| compound | space group | system | method | remark | result | experiment |
|---|---|---|---|---|---|---|
| ordered LiSrAs0.75P0.25 | Pm, No. 6 | - | PET-OMAD-S (machine-learned potential) | - | G_VRH 28.26 GPa; VRH Young's modulus 68.47 GPa; max. Γ phonon freq. (computed cell) 360.6 1/cm; alloy formation enthalpy from the Pnma parent compounds LiSrAs and LiSrP 1.541 meV atom⁻¹; Poisson's ratio (Voigt–Reuss–Hill average) 0.211; polycrystalline longitudinal sound velocity 4.412 km s⁻¹ | - |
| In5GaP3Sb3 | P3m1, No. 156 | bismuth substituting for antimony (site 1 of 3), on 1 of 9 sublattice sites | mBEEF | doubtful: it includes the strain energy of another functional's geometry | energy of substitution 0.42 eV | - |
| Y3Ir2Pd | Cmmm, No. 65 | - | LDA | doubtful: it includes the strain energy of another functional's geometry | enthalpy of formation -0.82 eV/atom | - |
| LaPdNi3B | P6/mmm | Mn substituting for Ni, 1 in 18 | r2SCAN | - | energy of substitution 0.59 eV | - |
| Ag2CuPO4 | P1, No. 1 | neutral copper vacancy defect, 32-atom supercell, referenced to the pure elements | MACE-MPA-0 (machine-learned potential) | - | formation energy 0.27 eV | - |
| TiNbGe | P-62m, No. 189 | - | r²SCAN+SOC | - | density of electronic states g(E) within roughly 0.2 eV on either side of the Fermi level 0.680 states/eV per atom | - |
| YGa3As2N2 | Pmm2 | - | r2SCAN | - | volume 17.8 Å^3/atom | - |
| Ta2Pt2AlIn | P-4m2 | - | HSE06 | - | CBM effective mass 0.26 mₑ | - |
| Au3Sn4 | C2/m | - | r2SCAN | - | bulk modulus B 79 GPa | - |
| germanium ditelluride(110) slab | I-42d, No. 122 | slab thickness = 10.3 Å | HSE06 | - | calculated band gap 0.85 eV | GeTe2 (amorphous): optical gap = 0.85 eV (film, as-deposited, 100 nm thick, Tauc plot) |
| BaAgCuSb2 | - | (100)-cut slab, film thickness ~7 Å, plane indexed on the ordered lattice, Co replacing the outermost Cu atoms | PBEsol | - | magnetic moment per atom 0.07 Bohr magnetons per atom | - |
| CoAgCu4 | P4mm | - | EAM (force field) | - | G_VRH 35.14 GPa; VRH Young's modulus 95.80 GPa; elastic tensor component C11 162.8 GPa; elastic tensor component C12 65.09 GPa; elastic tensor component C13 112.1 GPa; elastic tensor component C33 170.6 GPa | - |